Simulation summary

Calculations on acetone adsorbed on Si(100)-(2×1), with one H on each dimer atom (coverage 0.85 per nm², reacted: C3H7O (with H from the surface, on Si)) with r2SCAN+rVV10 (remark: not checked against measurements; other products may be lower) yield a reactive adsorption energy from the gas (negative if exothermic) of -1.71 eV.